We ran BLYP on La3YBiSb3 (Amm2) (remark: doubtful: it includes the strain energy of another functional's geometry) and found that its La3YSb4–La3YBi4 mixing energy (Cmmm endmembers as reference) is 0.421 meV/atom.

We ran HSE06 on La3YBi2Sb2 (Cmmm) (remark: doubtful: it includes the strain energy of another functional's geometry) and found that its La3YSb4–La3YBi4 mixing energy (Cmmm endmembers as reference) is 5.489 meV/atom.